DFT results

Q: What does r2SCAN+rVV10 give for C4H10BaN8O6 (#2)?
A: The field gradient Vzz (Ba) is -7.75 ×10²¹ V/m², the field gradient's asymmetry (Ba) is 0.33, the quadrupole coupling size (Ba) is 44.2 MHz and the highest NQR line (Ba) is 22.5 MHz.

Q: What does r2SCAN give for Ca2RhGa6 (C2/m)?
A: The field gradient Vzz (Ca) is 0.81 ×10²¹ V/m², the field gradient's asymmetry (Ca) is 0.40, the quadrupole coupling size (Ca) is 0.794 MHz, the highest NQR line (Ca) is 0.167 MHz, the field gradient Vzz (Rh) is 2.69 ×10²¹ V/m² and the field gradient's asymmetry (Rh) is 0.05.

Task: estimate the r2SCAN result for Ga2RuMg6 (#189).
Answer: field gradient Vzz (Ru) 1.80 ×10²¹ V/m², field gradient's asymmetry (Ru) 0.00, quadrupole coupling size (Ru) 20.0 MHz, highest NQR line (Ru) 6.01 MHz, field gradient Vzz (Ga) 7.21 ×10²¹ V/m² and field gradient's asymmetry (Ga) 0.00

Q: What does r2SCAN+rVV10 give for C22H30N2O12 (P-1)?
A: The field gradient Vzz (N) is -4.00 ×10²¹ V/m², the field gradient's asymmetry (N) is 0.08, the quadrupole coupling size (N) is 1.98 MHz and the highest NQR line (N) is 1.52 MHz.

Q: What does r2SCAN+rVV10 give for InLiCl2 (#46)?
A: The field gradient Vzz (Li) is 0.042 ×10²¹ V/m², the field gradient's asymmetry (Li) is 0.51, the quadrupole coupling size (Li) is 0.041 MHz, the highest NQR line (Li) is 0.021 MHz, the field gradient Vzz (In) is -7.36 ×10²¹ V/m² and the field gradient's asymmetry (In) is 0.61.

Q: What does r2SCAN+rVV10 give for KPb2Cl5 (P21/c)?
A: The field gradient Vzz (K) is 1.02 ×10²¹ V/m², the field gradient's asymmetry (K) is 0.39, the quadrupole coupling size (K) is 1.49 MHz and the highest NQR line (K) is 0.761 MHz.

Q: What does r2SCAN give for ZrScPTe (#160)?
A: The field gradient Vzz (Sc) is 0.45 ×10²¹ V/m², the field gradient's asymmetry (Sc) is 0.00, the quadrupole coupling size (Sc) is 2.41 MHz, the highest NQR line (Sc) is 0.517 MHz, the field gradient Vzz (Zr) is 0.58 ×10²¹ V/m² and the field gradient's asymmetry (Zr) is 0.00.

Task: estimate the r2SCAN result for In12AgCa4 (#229).
Answer: field gradient Vzz (Ca) 1.19 ×10²¹ V/m², field gradient's asymmetry (Ca) 0.00, quadrupole coupling size (Ca) 1.18 MHz, highest NQR line (Ca) 0.252 MHz and field gradient Vzz (Ag) 0.00 ×10²¹ V/m²